DFT-LDA predicts that a (100)-cut slab of potassium trifluoromanganate (about 9 Å thick, with H for the outermost F) has a largest spin moment on one atom of 4.575 μB.

r2SCAN+SOC predicts that a neutral La vacancy (VLa) in Ag5La (F-43m, #216) (24-atom cell) has a density of states within about 0.4 eV of the Fermi level of 0.469 states/eV per atom.

HSE06+D3 predicts that PtSn2S6 (C2/m, #12) has a volume of 22.0 Å³/atom.

r2SCAN meta-GGA gives neutral interstitial Sr (Sr_i) in LaSrAs2O8 (I-4, #82) (24-atom cell, from the pure elements) a formation energy of -5.15 eV.

MACE-MPA-0+D3(BJ) (machine-learned potential) predicts that a neutral S vacancy (VS) in ZnNaSO4F (C2/c, #15) (32-atom cell, from the pure elements) has a formation energy of 14.32 eV.

r2SCAN meta-GGA gives the (100) facet of PtSrGe3 (I4mm, #107) (9.0 Å film) a work function of 4.04 eV.

GGA-PBEsol gives the (001) facet of Ta3Sc2C4 (C2/m, #12) (6.9 Å film) a work function of 2.61 eV.

MS0 gives the (001) surface of Ag2Cu3 (I4/mmm) (8.7 Å film) a density of states within about 0.2 eV of the Fermi level of 0.305 states/eV per atom.

GGA-PBEsol gives a neutral Sb vacancy in CdSb2O6 (P-31m) (27-atom cell) a mean outward shift of the defect site's first shell of neighbours of -0.054 Å and a largest shift of a host atom of 0.313 Å.

HSE06 hybrid DFT predicts that BaIn6AlGa (P4mm) has a computed band gap of 0.00 eV.

r2SCAN meta-GGA predicts that a substitutional Re impurity at the Pt site (Re_Pt) in Cu3Au-type Pt3V (1 in 24) (remark: doubtful: it includes the strain energy of another functional's geometry) has a substitution energy of 0.64 eV.

HSE03 predicts that the (11-20) facet of Ga3InN2As2 (P3m1, #156) (3.6 Å film) has an electron affinity of 3.33 eV.

vdW-DF-cx predicts that the (010) facet of SnPb4S3Se2 (Cm, #8) (8.4 Å film) (remark: doubtful: it includes the strain energy of another functional's geometry) has a surface energy of 0.52 J/m2.

GGA-PBEsol predicts that Cd substituting for Al (4-fold site) in Sr2Pt4Al3Si (C222) (1 in 9) has a density of states within about 0.4 eV of the Fermi level of 0.448 states/eV per atom.

r2SCAN+D3(BJ) predicts that Pt2Se3S (P2/m, #10) has a formation energy of -0.45 eV/atom.

GGA-PBEsol gives a neutral P antisite on the Al site (PAl) (site 1 of 5) in Al5In2P4As3 (R3m, #160) (42-atom cell, from the pure elements) a formation energy of 2.67 eV.

GGA-PBEsol predicts that Nb substituting for W in CrWN2 (Pmm2) (under -1.6% of biaxial strain in the (001) plane ({10-10} on the underlying hexagonal axes), 12.5% Nb) has a lattice constant a of 2.694 Å, a lattice constant b of 2.727 Å, a lattice constant c of 4.830 Å, a mean distance from the doped site to its 6 nearest neighbours of 2.131 Å and a change in volume per atom of 0.195 %.

GGA-PBEsol predicts that the (110) facet of GaRu3Ti2 (P4/mmm, #123) (8.6 Å film) has a surface energy of 2.58 J/m2.

v2-sregTM gives a (110)-cut slab of InPt2Sc (about 7 Å thick) a work function of 4.32 eV.

r2SCAN meta-GGA predicts that a neutral In vacancy (VIn) (site 2 of 2) in Ga5In2PAs6 (R3m, #160) (42-atom cell, from the pure elements) (remark: doubtful) has a formation energy of 2.86 eV.

r2SCAN meta-GGA gives a neutral W vacancy (VW) (next to 8 Mo) in Mo4W3 (I4/mmm, #139) (35-atom cell) a density of states within about 0.4 eV of the Fermi level of 0.534 states/eV per atom.

r2SCAN meta-GGA gives a neutral Co antisite on the Al site (CoAl) in kappa-AlCo3C (Pm-3m, #221) (35-atom cell) a density of states within about 0.4 eV of the Fermi level of 0.485 states/eV per atom, a spin polarisation near the Fermi level of -13.78 %, a net spin moment of the cell of 22.25 μB and a largest spin moment on one atom of 2.209 μB.

GGA-PBEsol predicts that the (11-20) facet of Sn2V4Nb3 (P-3m1, #164) (9.0 Å film) has a surface energy of 2.13 J/m2.

HSE06 hybrid DFT predicts that a substitutional Hg impurity at the Zn site (HgZn) in Sn2Zn (Fm-3m, #225) (1 in 8) (remark: doubtful) has a density of states within about 0.4 eV of the Fermi level of 0.285 states/eV per atom.

rigid-ion Morse (force field) predicts that TiZrMgO5 (C2/m, #12) (remark: without LO-TO splitting) has a highest zone-center phonon of 1028 cm-1.

r2SCAN meta-GGA predicts that Zn substituting for Al (site 4 of 4) in In2GaAl4P7 (Cm) (1 in 8) has a lattice constant a of 17.30 Å, a lattice constant b of 3.917 Å, a lattice constant c of 9.708 Å, a mean distance from the doped site to its 4 nearest neighbours of 2.374 Å and a change in volume per atom of -0.263 %.

r2SCAN meta-GGA gives the (100) facet of Ir2HfSc (I4/mmm, #139) (6.6 Å film) a mean distance to the nearest neighbour of 2.745 Å, a distance between the film's outermost nuclei of 4.796 Å and a shortest distance between two atoms of 2.666 Å.

GGA-PBEsol predicts that Y2Sc2Ge2N (I4/mmm) has a bulk modulus of 101 GPa.

r2SCAN meta-GGA predicts that a neutral Cd vacancy (VCd) (site 2 of 4) in Zn2Cd4S5Se (P3m1, #156) (36-atom cell) (remark: doubtful: the cells may be in different spin or electronic states, so their differences needn't come from the stated change) has a computed widest gap near the Fermi level of 1.341 eV.

PET-OMat-S (machine-learned potential) predicts that the (11-20) surface of CoNiCu4 (P3m1) (5.0 Å film) has a surface energy of 1.92 J/m2.

HSE12s predicts that PtFe5 (P-1) (remark: doubtful: the cell isn't fully relaxed) has a volume of 14.1 Å³/atom.

MACE-MPA-0 (machine-learned potential) predicts that ZrTl4Te4 (C2/m, #12) (remark: doubtful: it relaxed to a cell whose proportions differ from the given one's by over 8%) has a bulk modulus of 13 GPa.